Calculations on the reaction 1/2 [NiCl2]2(g) + Si3H8(g) → NiSi2(s) + SiCl2(g) + 4 H2(g) with r2SCAN+rVV10//rev-vdW-DF2 (remark: this method missed its lab check, putting depositions too far uphill) yield an electronic reaction energy of -2.05 eV, a reaction free energy with each gas at 1 bar (200 °C) of -3.84 eV, a reaction free energy with each gas at 1 bar (300 °C) of -4.17 eV and a reaction free energy with each gas at 1 bar (400 °C) of -4.50 eV.
Calculations on the deposition of NiSi(s) from Ni(PF3)4(g) and 1/3 Si3H8(g), releasing 4 PF3(g) and 4/3 H2(g) with optB88-vdW//rev-vdW-DF2 (remark: this method missed its lab check, putting depositions too far uphill) yield an electronic reaction energy of 0.79 eV, a reaction free energy with each gas at 1 bar (200 °C) of -2.19 eV, a reaction free energy with each gas at 1 bar (300 °C) of -2.75 eV and a reaction free energy with each gas at 1 bar (400 °C) of -3.30 eV.
Calculations on the reaction 4 Al3Ti(s) + TiCpCl3(g) → 5 TiC(s) + 11 Al(s) + 1/2 [AlCl3]2(g) + 5/2 H2(g) with rev-vdW-DF2 (remark: this method missed its lab check, putting depositions too far uphill) yield an electronic reaction energy of -2.73 eV, a reaction free energy with each gas at 1 bar (200 °C) of -4.58 eV, a reaction free energy with each gas at 1 bar (300 °C) of -4.82 eV and a reaction free energy with each gas at 1 bar (400 °C) of -5.07 eV.
With r2SCAN+rVV10//rev-vdW-DF2, we obtain for the reaction Rh(acac)(CO)2(g) + 19/4 O2(g) → Rh(s) + 3 CO2(g) + 4 CO(g) + 7/2 H2O(g) (acac: acetylacetonate) (remark: this method missed its lab check, putting depositions too far uphill) an electronic reaction energy of -15.32 eV, a reaction free energy with each gas at 1 bar (200 °C) of -18.73 eV, a reaction free energy with each gas at 1 bar (300 °C) of -19.41 eV and a reaction free energy with each gas at 1 bar (400 °C) of -20.08 eV.
With optB88-vdW//rev-vdW-DF2, we obtain for the reaction Co(Me-amd)2(g) + Si2H6(g) → CoSi2(s) + HMe-amd(g) + CH3NCNCH3(g) + 1/2 C2H4(g) + 3 H2(g) (HMe-amd: N,N'-dimethylacetamidine, Me-amd: N,N'-dimethylacetamidinate) (remark: this method missed its lab check, putting depositions too far uphill) an electronic reaction energy of -1.11 eV, a reaction free energy with each gas at 1 bar (200 °C) of -3.18 eV, a reaction free energy with each gas at 1 bar (300 °C) of -3.58 eV and a reaction free energy with each gas at 1 bar (400 °C) of -3.98 eV.
Calculations on the reaction 16/3 RuAl(s) + Ru(Me-amd)2(CO)2(g) → 2/3 Al2O3(s) + 4 AlN(s) + 19/3 Ru(s) + 11/2 C(s) + 9/2 CH4(g) (Me-amd: N,N'-dimethylacetamidinate) with rev-vdW-DF2 (remark: this method missed its lab check, putting depositions too far uphill) yield an electronic reaction energy of -15.93 eV, a reaction free energy with each gas at 1 bar (200 °C) of -17.17 eV, a reaction free energy with each gas at 1 bar (300 °C) of -17.35 eV and a reaction free energy with each gas at 1 bar (400 °C) of -17.51 eV.
With optB88-vdW//rev-vdW-DF2, we obtain for the reaction Ir(CH2CHCH2)3(g) + AlH3(N(CH3)3)(g) → IrAl(s) + 11/2 C2H4(g) + HCN(g) + 2 H2(g) (remark: this method missed its lab check, putting depositions too far uphill) an electronic reaction energy of 0.86 eV, a reaction free energy with each gas at 1 bar (200 °C) of -4.38 eV, a reaction free energy with each gas at 1 bar (300 °C) of -5.36 eV and a reaction free energy with each gas at 1 bar (400 °C) of -6.33 eV.
With rev-vdW-DF2, we obtain for the reaction Ti(CH3)Cl3(g) + 4 SiH2I2(g) → TiSi2(s) + 3/2 SiCl2(g) + 1/2 SiI2(g) + CH4(g) + 7 HI(g) (remark: this method missed its lab check, putting depositions too far uphill) an electronic reaction energy of 5.85 eV, a reaction free energy with each gas at 1 bar (200 °C) of 2.65 eV, a reaction free energy with each gas at 1 bar (300 °C) of 2.05 eV and a reaction free energy with each gas at 1 bar (400 °C) of 1.45 eV.
With rev-vdW-DF2, we obtain for the reaction 14 Al(CH3)2Cl(g) + TiI4(g) → Al3Ti(s) + 7 Al(CH3)Cl2(g) + 4 AlI(g) + 21 CH3(g) (remark: this method missed its lab check, putting depositions too far uphill) an electronic reaction energy of 43.75 eV, a reaction free energy with each gas at 1 bar (200 °C) of 31.20 eV, a reaction free energy with each gas at 1 bar (300 °C) of 29.00 eV and a reaction free energy with each gas at 1 bar (400 °C) of 26.82 eV.
Calculations on the reaction 1/4 Mo(s) + MoO2F2(g) → 3/4 MoO2(s) + 1/2 MoOF4(g) with rev-vdW-DF2 (remark: this method missed its lab check, putting depositions too far uphill) yield an electronic reaction energy of -1.27 eV, a reaction free energy with each gas at 1 bar (200 °C) of -0.66 eV, a reaction free energy with each gas at 1 bar (300 °C) of -0.54 eV and a reaction free energy with each gas at 1 bar (400 °C) of -0.43 eV.
With RPBE//rev-vdW-DF2, we obtain for the reaction Ni(PF3)4(g) + 1/2 [AlCl3]2(g) + 3/2 H2(g) → NiAl(s) + 4 PF3(g) + 3 HCl(g) (remark: this method missed its lab check, putting depositions too far uphill) an electronic reaction energy of 3.53 eV, a reaction free energy with each gas at 1 bar (200 °C) of 0.29 eV, a reaction free energy with each gas at 1 bar (300 °C) of -0.32 eV and a reaction free energy with each gas at 1 bar (400 °C) of -0.93 eV.
With r2SCAN+rVV10//rev-vdW-DF2, we obtain for the reaction Ru(cymene)(tmm)(g) + 9 H2(g) + 3 NH3(g) → Ru(s) + 3 HCN(g) + 11 CH4(g) (cymene: p-cymene, tmm: trimethylenemethane) (remark: this method missed its lab check, putting depositions too far uphill) an electronic reaction energy of -5.32 eV, a reaction free energy with each gas at 1 bar (200 °C) of -6.09 eV, a reaction free energy with each gas at 1 bar (300 °C) of -6.42 eV and a reaction free energy with each gas at 1 bar (400 °C) of -6.71 eV.